Computed values

According to rMS-RPBEl, a neutral Rh vacancy (14-fold site) in tetragonal Ti2NbRh3 (P4/mmm) (24-atom supercell, referenced to the pure elements) (remark: doubtful: it includes the strain energy of another functional's geometry) has an E_form of 2.29 eV.